Simulation summary

r2SCAN+rVV10//rev-vdW-DF2 gives adsorbed H on Si-precovered (11.5 nm⁻²) Ni-terminated δ-Ni2Si(100) (cell axes ordered b < a < c) (1.05 nm² cell) (remark: the same calculation in rev-vdW-DF2 missed its lab check on clean surfaces; the surface itself rearranges; the layer rearranges into a higher form than its reference, and a lower one may exist) a formation energy with H2(g) as the reference state of -0.60 eV and a change in adsorption energy relative to the clean surface (positive = weaker binding) of -0.26 eV.

r2SCAN+rVV10//rev-vdW-DF2 gives SiH3 adsorbed on the Si-terminated Mo3Si(110) surface pre-covered by 17.7 Mo nm⁻² (1.35 nm² cell) (remark: the same calculation in rev-vdW-DF2 missed its lab check on clean surfaces; an adsorbed state may be short-lived) a formation energy ΔEf with respect to gaseous SiH4 and H2 of -1.29 eV and a change in adsorption energy relative to the clean surface (positive = weaker binding) of 0.02 eV.